DFT results

1. CF3COOH adsorbed on amorphous SiO2 with 2.1 OSiMe3 and 2.1 OH per nm², coverage 0.69 per nm², intact: r²SCAN+rVV10 (remark: one small patch, and a learned potential made the glass; the surface is metastable, as it has a lower form; at best metastable, as a reacted form is lower in r2SCAN+rVV10) closest H···O hydrogen-bonding contact from adsorbate O-H to the acceptor O 1.77 Å, largest Δr(C–O) upon adsorption -0.023 Å, largest Δr(O–H) upon adsorption 0.021 Å, largest Δr(C–F) upon adsorption 0.020 Å